Computed values

According to r2SCAN shifted to the HSE06 gap, BaCd(SeO$_{3}$)$_{2}$ (Pnma, no. 62) has a photon energy at which the direct absorption coefficient reaches 1 μm⁻¹ of 4.85 eV, a calculated absorption threshold measured from the band-gap energy of 0.22 eV, a photon energy at which the direct absorption coefficient reaches 10 μm⁻¹ of 5.40 eV, a direct contribution to the absorption coefficient at 589 nm of 0.00 per μm and an ideal solar cell efficiency for a 0.5 μm thick absorber with direct absorption only of 0.0 %.
At the r2SCAN+rVV10 level, In$_{3}$(BF$_{4}$)F$_{2}$ (Cmcm, no. 63) shows a volume per atom of 18.6 Å3/atom.
According to r²SCAN, chalcopyrite GaAlAs$_{2}$ has a hole effective mass in the ab plane of 0.45 m_0 and a hole effective mass along [001] of 0.45 m_0.
According to r²SCAN, Au2Al2SeS3 (C2) has a CBM effective mass of 0.40 m_0.
According to r²SCAN, Mn$_{3}$Co$_{8}$Si$_{5}$ (Pm$\bar{3}$m, no. 221) has an absorption cross section per particle volume (C$_{abs}$/V) for a small sphere immersed in water, 400 to 700 nm of 8.5 μm²/μm³ and an absorption cross section per particle volume (C$_{abs}$/V) for a small sphere immersed in water, 700 to 1350 nm of 9.0 μm²/μm³.
According to r²SCAN, Ti$_{2}$VMo$_{5}$ (I4/mmm, no. 139) has an absorption cross section per particle volume (C$_{abs}$/V) for a small sphere immersed in water, 400 to 700 nm of 11 μm²/μm³ and an absorption cross section per particle volume (C$_{abs}$/V) for a small sphere immersed in water, 700 to 1350 nm of 4.0 μm²/μm³.
According to r²SCAN, Ru$_{2}$RhPt$_{6}$ (C2/m, no. 12) has a shear modulus μ of 102 GPa, a Young's modulus of 272 GPa, a negative ratio of transverse to axial strain of 0.34, a ρ$_{calc}$ of 18.5 g/cc, an incompressibility K of 281 GPa and a universal anisotropy factor A$_{U}$ of 0.33.
According to r²SCAN, MgZnGa2 (Pnma) has a K$_{0}$ of 66 GPa.
According to r2SCAN+rVV10, C12H13ClN2O4 (P21) has a formation energy per atom of -0.36 eV/atom.
At the r2SCAN shifted to the HSE06 gap level, NaEuCr$_{2}$O$_{8}$ (I$\bar{4}$, no. 82) shows a calculated absorption threshold measured from the band-gap energy of 0.01 eV, a photon energy at which the direct absorption coefficient reaches 10 μm⁻¹ of 2.60 eV, a direct contribution to the absorption coefficient at 589 nm of 0.00 per μm and an ideal solar cell efficiency for a 0.5 μm thick absorber with direct absorption only of 10.8 %.
At the r2SCAN shifted to the HSE06 gap level, ThHfFe$_{2}$H$_{6}$ (R$\bar{3}$m, no. 166) shows a calculated absorption threshold measured from the band-gap energy of 0.00 eV, a photon energy at which the direct absorption coefficient reaches 10 μm⁻¹ of 1.58 eV, a direct contribution to the absorption coefficient at 589 nm of 36 per μm and an ideal solar cell efficiency for a 0.5 μm thick absorber with direct absorption only of 33.0 %.
According to r2SCAN+rVV10 shifted to the HSE06 gap, KTb(C2O4)(SO4)·H2O (P21/c) has an index of refraction at 589 nm along a principal axis tilted 4° from a of 1.64, a n (E ∥ b, λ = 589 nm) of 1.66 and a 589 nm index of refraction with vibration direction nearly normal to (001) of 1.68.
At the r2SCAN+rVV10 level, La$_{2}$Sb (I4/mmm, no. 139) shows a reflectance at 450 nm of 37 %, a reflectance at 550 nm of 41 %, a reflectance at 633 nm of 44 % and a reflectance at 650 nm of 45 %.
Measurements on Sn4SI6 (monoclinic) find a density of 5.31 g/cm³ (directly measured density). According to r2SCAN+rVV10, Sn$_{4}$SI$_{6}$ (C2/m, no. 12) has a shear modulus μ of 10.1 GPa, a Young's modulus of 25.9 GPa, a negative ratio of transverse to axial strain of 0.29, a ρ$_{calc}$ of 5.34 g/cc, an incompressibility K of 20.1 GPa and a universal anisotropy factor A$_{U}$ of 0.50.
At the r2SCAN+rVV10 level, KNa$_{2}$BiBr$_{6}$ (R3, no. 146) shows a K 3p orbital occupancy per atom of 6.0, a centre of gravity of the occupied K 3p states with respect to the top of the valence band of -11.86 eV, a Bi 6s orbital occupancy per atom of 2.0, a centre of gravity of the occupied Bi 6s states with respect to the top of the valence band of -9.11 eV, a Bi 6p orbital occupancy per atom of 2.0 and a Br 4p orbital occupancy per atom of 5.6.
At the r²SCAN level, ScHfIrGa (P4mm) shows a volume per atom of 17.8 Å3/atom.
As measured, As2SeS2 (amorphous) has an optical gap of 2.1 eV. At the HSE level, As$_{2}$SeS$_{2}$ (P2$_{1}$/c, no. 14) shows a calculated bandgap energy of 1.79 eV.
According to HSE, C4H12AlF5N10 (Fdd2) has a calculated bandgap energy of 5.72 eV.
At the r2SCAN+rVV10 level, Rb$_{3}$Ce$_{3}$ZrSe$_{8}$ (R$\bar{3}$m, no. 166) shows an electron effective mass for density of states calculations of 0.63 m_0, an effective DOS N$_{c}$ (T = 300 K) of 1.3e+19 cm⁻³, an energy offset of the next same-spin conduction band of 0.20 eV, an energy separation to the opposite-spin conduction band minimum of 0.08 eV, a density-of-states mass m$_{d}$* for holes of 23 m_0 and a valence-band effective DOS at 300 K of 2.7e+21 cm⁻³.
According to HSE, Tl$_{3}$Mn$_{2}$Br$_{3}$Cl$_{4}$ (Immm, no. 71) has a calculated smallest direct gap of 4.36 eV and a calculated band-gap energy (incl. SOC) of 3.90 eV.
At the r2SCAN+rVV10 level, C$_{10}$H$_{9}$AuBrNS (P$\bar{1}$, no. 2) shows an energy separation ΔE to the next valence band of 0.12 eV.
According to r²SCAN, Mg2V2O7 (C2/c) has an elastic stiffness C11 of 55.0 GPa, an elastic stiffness C12 of 38.7 GPa, an elastic stiffness C13 of 35.4 GPa, an elastic stiffness C22 of 144 GPa, an elastic stiffness C23 of 69.1 GPa and an elastic stiffness C33 of 140 GPa.
According to r2SCAN+rVV10, Ba$_{2}$CdAsP (Cmc2$_{1}$, no. 36) has a minimum cadmium–arsenic bond distance d$_{min}$ of 2.73 Å, a minimum cadmium–phosphorus bond distance d$_{min}$ of 2.79 Å and a minimum barium–arsenic bond distance d$_{min}$ of 3.17 Å.
At the r²SCAN level, Zn$_{3}$B$_{7}$O$_{13}$Cl (R3c, no. 161) shows an elastic stiffness C11 of 298 GPa, an elastic stiffness C12 of 97.3 GPa, an elastic stiffness C13 of 82.0 GPa, an elastic stiffness C33 of 252 GPa, an elastic stiffness C44 of 94.3 GPa and an elastic stiffness C14 of -10.9 GPa.